## Ca-Bi compound CaBi [P6$_{3}$/mmc, no. 194]
r2SCAN results
electron phonon coupling lambda: 0.40
three lowest branches share of lambda: 52 %
superconducting temperature: 0.14 K
superconducting temperature anisotropic: 1.2 K
superconducting temperature by McMillan's formula: 0.18 K
superconducting temperature by Allen and Dynes formula: 0.18 K